Calculated properties

HSE run on F3Pt in R-3c, no. 167 (remark: doubtful: it relaxed to a cell whose proportions differ from the given one's by over 8%) finished: density of states within about 0.2 eV of the Fermi level = 0.334 states/eV per atom
PET-MAD-S 1.6 (machine-learned potential) run on CdInGaSe2Te2 in C2 finished: volume = 31.3 Å³/atom
HSE run on Al2As3BiIn2 in R3m, no. 160 finished: volume = 27.7 Å³/atom
HISS run on CaGeIr2Ti in I-4m2, no. 119 finished: volume = 18.2 Å³/atom
TPSSh run on Br3Sb in P-1, no. 2, under 2 GPa pressure finished: calculated band gap = 2.60 eV
r²SCAN+rVV10+SOC run on ZrTaN in P4/nmm finished: density of states within about 0.2 eV of the Fermi level = 0.445 states/eV per atom
r²SCAN run on Ir2SnPb3 in Pn-3m finished: formation energy = 0.02 eV/atom
PET-OMAD-S (machine-learned potential) run on BaRh2Zn in R-3m, no. 166 finished: elastic constant C44 = 10.29 GPa, Poisson's ratio (Hill average) = 0.319
GGA-PBEsol run on CHf2Ir6 in Fm-3m, no. 225 finished: resistivity at 300 K = 18.7 μΩ cm
HSE run on CGaTaTi in P-3m1, no. 164, +3% biaxial strain in (0001), no Poisson relaxation finished: calculated band gap = 0.00 eV
GGA-PBEsol run on ordered Zn0.5Cd0.5SiAs2 in I-4, no. 82 finished: volume = 22.6 Å³/atom
r²SCAN run on ORa2S in Imm2, no. 44 finished: mean electronic relative permittivity = 4.334, long-wavelength refractive index (mean over directions) = 2.082
r²SCAN run on Cu2InMgZr8 in I4/mmm, no. 139 finished: formation energy = -0.16 eV/atom
HSE12s run on IrPdTa6 in I4/mmm, no. 139 finished: calculated band gap = 0.00 eV
SOGGA run on HfMgPd2 in Fm-3m, no. 225 finished: density of states within about 0.2 eV of the Fermi level = 0.567 states/eV per atom, mean Fermi velocity = 6.093 10⁵ m/s
r²SCAN run on ordered In1.5Ga0.5NSb in C2/m, no. 12 finished: mean distance from the N site to its 6 nearest neighbours = 2.541 Å